Calculated properties

Q: What does r2SCAN give for Mg on Al's site next to Si on Al's site in wurtzite AlN (P63mc) (charge 0)?
A: The Q_N (Bader, single atom at r = 1.1 Å from the defect centre) is -2.35 e, the N Bader charge averaged over 2 atoms located 2.4 Å from the center of the defect is -2.38 e, the N Bader charge averaged over 2 atoms located 2.6 Å from the center of the defect is -2.37 e, the Q_Al (Bader, single atom at r = 2.6 Å from the defect centre) is 2.40 e, the Q_N (Bader, single atom at r = 3.2 Å from the defect centre) is -2.38 e and the N Bader charge averaged over 2 atoms located 3.4 Å from the center of the defect is -2.38 e.